Calculated properties

At the rev-vdW-DF2 level, atomic Cl adsorbed on Si-terminated CoSi2(111) precovered with 2.0 Co(Cp) per nm² (1.49 nm² cell) shows a minimum bond length from adsorbed-species chlorine to surface silicon of 2.21 Å.